Calculated properties

Compound & Symmetry & Case & Functional & Remark & Magnetic moment per atom [Bohr magnetons per atom] \\
\hline
MnAlSi & P4/nmm, no. 129 & - & r2SCAN meta-GGA & - & 0.63 \\
(110)-oriented MnFe2F8 surface & I-42m, no. 121 & 10.0 Å thick & HSE06 hybrid DFT & not the ground state & 1.36 \\